DFT results

| Crystal | Symmetry | Functional | K_0 [GPa] |
|---|---|---|---|
| monoclinic Co4GaGeAs2 | Pm, no. 6 | r2SCAN+rVV10 | 159 |
| TlNb3O6 | R-3 | r2SCAN+rVV10 | 89 |
| tetragonal ZnAl2SnAs4 | I-4, no. 82 | r2SCAN+rVV10 | 71 |
| triclinic Bi5Ir3Mo12O48 | P1, no. 1 | DFT (r2SCAN) | 17 |
| cubic CaCu3Zn2V2O12 | Pn-3, no. 201 | DFT (r2SCAN) | 194 |
| tetragonal lithium thiogallate | I-42d, no. 122 | DFT (r2SCAN) | 48 |
| Ac6AsS5 | P63/mmc | DFT (r2SCAN) | 74 |
| FeGeSi30 | P1 | r2SCAN+rVV10 | 98 |